We ran PBEsol on HSE06 geometries on a Cr_i center in diamond cubic Si (charge +1, spin 5/2, about Td symmetry, nucleus: Cr with 10 Si at 2.47 to 2.76 Å, part of the defect and with the most spin) and found that its atomic spin population (Voronoi partitioning) is 3.280 electrons.